DFT results

## ZrPd5Zn (P4/mmm)
HSE06 results
K0: 145 GPa

## FeRu7 (Fm-3m)
PBEsol results
mass per unit volume: 12.13 g/cm³
average nearest-neighbor distance: 2.643 Å
lattice constant a: 7.477 Å
average distance from the Ru site to its 12 nearest neighbors: 2.643 Å

## Zr3Co3Zn2Hg (Amm2), -1.5% biaxial strain in the (001) plane
HISS results
density of states within about 0.4 eV of the Fermi energy: 0.350 states/eV per atom
spin polarization around the Fermi energy: 18.57 %
maximum spin magnetic moment on a single atom: 1.828 μB

## Ti5In4Ge (P4/mmm)
MACE-MPA-0 (machine-learned potential) results
formation energy: -0.23 eV/atom

## C14H24Pb2 (C2/m)
LDA results
remark: doubtful
average electron effective mass: 1.31 m0

## TiMnRu2 (P4/mmm)
r2SCAN results
formation energy: -0.50 eV/atom

## In5BNAs5 (Cm)
PET-OMat-S (machine-learned potential) results
mean atomic volume: 24.4 Å^3/atom

## Pb2ScBiO6 (R-3)
PBEsol results
calculated minimum direct band gap: 1.355 eV

## MnRu5Sn6 (C2/m)
r2SCAN results
average distance from the Mn site to its 10 nearest neighbors: 2.770 Å

## La3Zr3Pd8 (R3), same cell size and shape as La3Y3Pd8
PBEsol results
density of states within about 0.4 eV of the Fermi energy: 0.713 states/eV per atom

## FeIr2Zn (R-3m), parallel spins
PBEsol results
mean atomic volume: 13.3 Å^3/atom

## GaBN2 (P3m1), +1% (0001) biaxial strain
PBEsol results
out-of-plane strain normal to (0001): -0.313 %